Calculations on the etch step (*N)ZrF3 + HF(g) → *NH + ZrF4(g) (HF breaking the last Zr-N back bond; once the site has reacted with 2 HF; Zr in place of the reacting Si atom; the site also has a dative bond to *NH2) on β-Si₃N₄(0001) (NH₂: 6.0 nm⁻², NH: 6.0 nm⁻²) (computational cell spanning 1.50 nm² in the surface plane) with rev-vdW-DF2//r2SCAN+rVV10 (remark: r2SCAN+rVV10 missed its lab check on barriers) yield a ΔE‡ relative to the adsorbed reactants of 1.11 eV.
Calculations on a substitutional Mg impurity at the C site (Mg_C) in orthorhombic silicon carbodiimide nitride (space group Aea2) (μ_Mg − μ_Mg(elemental) = -3.01 eV, μ_C − μ_C(elemental) = 0 eV) with r2SCAN with HSE06 band edges (remark: the host itself is unstable; the chemical potentials are unsure; not converged with the cell's size; not checked against measurements) yield a formation energy (charge +2, Fermi level at VBM) of 1.80 eV, a formation energy (charge +1, Fermi level at VBM) of 3.92 eV, a formation energy (charge -1, Fermi level at VBM) of 8.86 eV and a formation energy (charge -2, Fermi level at VBM) of 12.36 eV.
Calculations on the gas-phase abstraction Ru(cymene)(tmm) + F → Ru(cyclo[C(C(CH3)2)CHCHC(CH3)CHCH])(tmm) + HF (cymene: p-cymene, tmm: trimethylenemethane) with PBE0-D3(BJ)//ωB97X-D3(BJ) (remark: the same calculation in ωB97M-V missed its lab check on transition metals' reaction enthalpies) yield a ΔrH(298 K) of -202.0 kJ mol⁻¹.
With r2SCAN+rVV10, we obtain for the band of the Si-C stretch of CH3 bonded to Si (mixed with the wag of SiH2 bonded to C and Ge; one mode per cell) at the reacting site after the step SiH3CH3(g) → SiH2CH3* + H* (at two bonded surface atoms (bare Ge and bare Ge)) on Si(110) covered with hydrogen except at the reacting site (cell covering 1.3 square nanometres) (remark: not checked against measurements; the product may have lower forms) an integrated IR absorption intensity per cell, polarised along the surface normal of 26 km/mol.
Calculations on the second transition state in the aqueous cleavage of the Ge-Ge bond of Ge(GeH3)(OH)2-GeH3 (a cluster model of germanium) by water (6 further explicit waters, in pure water, direct path with no adduct; at this point: H transfer) with ωB97M-V/SMD//B3LYP-D4 yield an IAO charge on the central Ge atom of 1.32 e and a leaving Ge atom charge (IAO) of -0.14 e.
Calculations on the reaction O-SiH2(SiH3)* + O3 → O-SiH(SiH3)(OOOH)* (oxidant's insertion; following O-H* + Si3H8 → O-SiH2(SiH3)* + SiH4; the grafted Si is bonded to one O of the surface) on hydroxylated α-cristobalite SiO₂(101) with 4.9 single silanols per nm² (cell cross-section 1.63 nm² parallel to the surface) with transition-state theory on r2SCAN+rVV10 (remark: not checked against measurements; one determinant describes ozone poorly) yield a log10 of the reaction rate per free site in s⁻¹ from the gas at 1 Torr and 100 °C of 4.2, a log10 of the reaction rate per free site in s⁻¹ from the gas at 1 Torr and 200 °C of 3.7, a log10 of the reaction rate per free site in s⁻¹ from the gas at 1 Torr and 300 °C of 3.4, a log10 of the reaction rate per free site in s⁻¹ from the gas at 1 Torr and 400 °C of 3.3, a log₁₀ of the first-order rate constant for reaction from the adsorbed state, in s⁻¹, at 100 °C of 10.0 and a log₁₀ of the first-order rate constant for reaction from the adsorbed state, in s⁻¹, at 200 °C of 10.5.
Calculations on the transition state of the gas-phase abstraction Ir(acac)3 + OH → Ir(CH3C(O)CHC(CH2)O)(acac)2 + H2O (doublet path; acac: acetylacetonate) with ωB97X-D3(BJ) yield a breaking C–H bond length of 1.23 angstrom, a Mayer bond order of the scissile carbon–hydrogen bond of 0.67, a length of the forming O–H bond of 1.32 angstrom and a MBO(O···H) for the bond being formed of 0.36.
Calculations on an O atom (of a hydroxyl; neighbours Zn at 1.95 Å (which has 4 O), Zn at 2.07 Å (4 O), Zn at 2.17 Å (4 O); H at 1.011 Å; 1.01 Å from the defect) at interstitial H (charge +1; as a hydroxyl; nearest metals Zn at 2.3 Å, Zn at 2.4 Å, Zn at 2.8 Å, Zn at 2.8 Å and Zn at 2.8 Å) in amorphous In-Zn oxide (In:Zn = 1:5) with r2SCAN meta-GGA (remark: such values missed their lab check; a learned potential made the glass) yield a nuclear quadrupole coupling constant C_Q of ¹⁷O of -3.97 MHz and an electric-field-gradient (EFG) asymmetry η of 0.58.
With GGA-PBEsol, we obtain for a single Co atom adsorbed on Cu(100) at a biaxial strain of −3% (remark: not checked against measurements) an adatom migration barrier for hopping in the most favourable direction of 0.683 eV and an energy barrier for the exchange mechanism with a surface atom of 1.140 eV.
Calculations on the gas-phase ligand-exchange reaction NiCl₂ + SiH(CH₃)₃ → NiHCl + SiCl(CH₃)₃ with transition-state theory with Eckart tunneling on ωB97M-V//ωB97X-D3(BJ) (remark: not checked against measurements) yield a log10 k_HPL at 100 °C (k in cm³/molecule/s) of -18.5, a log10 k_HPL at 200 °C (k in cm³/molecule/s) of -17.5, a log10 k_HPL at 300 °C (k in cm³/molecule/s) of -16.8 and a log10 k_HPL at 400 °C (k in cm³/molecule/s) of -16.3.
With PBEsol on r2SCAN geometries, we obtain for a substitutional Mo impurity at the Ta site (Mo_Ta) in hexagonal Ta₅N₆ (space group P6₃/mcm) (most favorable crystallographically distinct site) (remark: not checked against measurements) a solution energy of Mo relative to bulk Mo and bulk Ta of 1.57 eV.
Calculations on N on Si's site with added H near the interface of nitrided SiO2 on 4H-SiC(11-20) (distance 2.3 Å from interface 1 into 4H-SiC) with HSE06 hybrid DFT (remark: one site in one model; includes a wider rearrangement of the stack; the passivant doesn't stay bonded at the defect; not checked against measurements) yield a ΔEr for passivation at EF = (Ec + Ev)/2 of 4H-SiC (atoms exchanged with H₂ molecules, negative = exothermic) of -0.76 eV.
Calculations on a substitutional Ru impurity at the Ta site (Ru_Ta) in tetragonal Ta₄N₅ (space group I4/m) with optB86b-vdW on r2SCAN geometries (remark: not checked against measurements) yield a solution energy of Ru relative to bulk Ru and bulk Ta of 3.93 eV.
Calculations on interstitial Ag (Agᵢ) in 2H-molybdenum(IV) selenide (space group P6₃/mmc) with r2SCAN+rVV10 yield a shortest Ag–Se bond length, q = +1 of 2.63 angstrom and a shortest Ag–Se bond length, q = 0 of 2.62 angstrom.
Calculations on a Mg–F defect pair (Mg_Si–Fᵢ) in 4H-carborundum (space group P6₃mc) (4H polytype, charge 0, Cs symmetry, atom: the defect's Mg, with 1 F, 4 C and 3 Si as neighbours) with r2SCAN meta-GGA yield an Einstein wavenumber ν̃_E in the stiffest direction with the remaining atoms held fixed of 519 cm-1, a ν̃_E (intermediate-stiffness axis, all other atoms fixed) of 468 cm-1 and an Einstein-oscillator wavenumber ν̃_E for one atom vibrating along its axis of smallest force constant in an otherwise rigid lattice of 355 cm-1.
Calculations on V_Ga near the Si₃N₄/Al₀.₂₅Ga₀.₇₅N interface on the polar faces of Al₀.₂₅Ga₀.₇₅N (at 3.2 Å into Al₀.₂₅Ga₀.₇₅N off interface 1, the Al₀.₂₅Ga₀.₇₅N (0001) metal-polar face bordering Si₃N₄, with bonds to 4 N) with HISS (remark: one site in one model; a metastable level in HSE06; the defect moves or rebonds away from this site; includes a wider rearrangement of the stack; a broken-symmetry spin state; the same calculation in HSE06 missed its lab check) yield a defect transition level (+2/+1) above EV of Al₀.₂₅Ga₀.₇₅N of 0.56 eV.
With r2SCAN meta-GGA, we obtain for O trapped at a vacancy of Si in NiSi (space group Pnma) (remark: not checked against measurements) a log10 of the vacancy concentration per host atom required to trap 50% of the O at 100 °C of -15.1, a log10 of the vacancy concentration per host atom required to trap 50% of the O at 400 °C of -8.4 and a log10 of the vacancy concentration per host atom required to trap 50% of the O at 800 °C of -5.3.
With PBEsol (partly with r2SCAN force constants) + T-matrix and Boltzmann transport, we obtain for interstitial Mg (Mgᵢ) in rutile stannic oxide (space group P4₂/mnm) (charge state +2, free-carrier scattering neglected, defect concentration 1 × 10²⁰ cm⁻³, directionally averaged) (remark: the same calculation in r2SCAN missed its lab check on dopants that give free carriers; the defect's scattering is probably a little low) a κ_lat at 300 K with boundary scattering (L = 20 nm) of 8.44 W/(m·K), a κ_lat at 300 K with boundary scattering (L = 100 nm) of 14.1 W/(m·K) and a κ_lat at 300 K with boundary scattering (L = 1000 nm) of 21.0 W/(m·K).
Calculations on the reaction H* + H* → H2(g) (recombinative desorption) at two top atoms that face each other across a trough (Ga-H and N-H) on otherwise adsorbate-free GaN(10-10) surface (cell cross-section 1.32 nm² parallel to the surface) with r2SCAN+rVV10 yield a Bader partial charge of the reacting gallium atom at the transition state of 1.59 e and a Bader partial charge of the reacting nitrogen atom at the transition state of -1.55 e.
With binary-encounter-Bethe (BEB) theory on G0W0 levels//ωB97X-D3(BJ), we obtain for gaseous Cr(CO)5(PF3) (name: pentacarbonyl(trifluorophosphine)chromium) (remark: not checked against measurements) a maximum of the total ionization cross section σ_ion(E) for electron collisions of 24.5 Å² and a peak position of the electron-impact ionization cross section of 99 eV.
Calculations on the reaction SiH3CH3* → CH3* + SiH3* on Si-terminated C54-TiSi2(111) precovered with 10.3 CH3 per nm² (1.36 nm² of surface per periodic cell) with rev-vdW-DF2 (remark: this method missed its lab check on clean surfaces' barriers; the layer has a lower arrangement that the search missed; the surface itself rearranges; counts from the reactant's rearranged layer; may include a further rebuilding of the surface; the barrier may be too low, as DFT didn't follow the whole path) yield an Ea,app (from the gas-phase reactant) of 2.75 eV.
Calculations on an O atom (bonded to 3 In and 1 Ga; to 2 In and 1 Ga without the defect; 3.74 Å from the defect) at an O vacancy (charge 0; the missing O was bonded to 2 In, 1 Ga and 1 Zn; nearest metals Zn at 1.6 Å, Ga at 1.7 Å, In at 2.4 Å, In at 2.6 Å and In at 3.5 Å) in amorphous oxide with a metal composition of In:Ga:Zn = 2:3:1 with HSE06 on r2SCAN geometries (remark: such values missed their lab check; a learned potential made the glass) yield a nuclear quadrupole coupling constant C_Q of ¹⁷O of 4.08 MHz.
Calculations on an O atom (in C3H5O2; bonded to C, and to Hf of the surface; one of 2 alike) of reacted EtCOOH (split into C3H5O2 (on Hf) and H (on O)) on bare monoclinic-phase HfO₂ (-111) substrate (surface coverage 0.76 nm⁻²) with r2SCAN ΔSCF on r2SCAN+rVV10 geometries (remark: its lab check passed, but had no case like this; other products may be lower) yield an O 1s binding energy (referenced to the vacuum level of the adsorbate-free surface, calibrated to one measured line) of 537.17 eV, an O 1s core-level shift with respect to the substrate line of 1.68 eV, an O 1s initial-state shift vs. the substrate line of 0.60 eV and a final-state contribution to the O 1s core-level shift relative to the substrate peak of 1.08 eV.
Calculations on the reaction Si-H + CH3OH → Si-OCH3 + H2 of one molecule with one Si-H bond in amorphous Si:H at 10 at.% H concentration (cell composition H₁₂Si₁₀₈) (at one 1.5 Å bond picked as typical, with the attacked Si bonded to H at 1.50, Si at 2.38, Si at 2.39 and Si at 2.41 Å, and the leaving H to 1 Si, at the transition state) with r2SCAN+rVV10 (remark: a learned potential made the glass) yield an imaginary frequency ωi of the unstable mode in an otherwise rigid glass of 1276 cm-1, a r(Si_attacked–H_leaving) of 1.75 angstrom, a Si–O distance (attacked atom to the molecule's O) of 1.84 angstrom, a r(O_mol···H_transferred) of 1.14 angstrom and a H–H distance between the leaving and transferred atoms of 1.13 angstrom.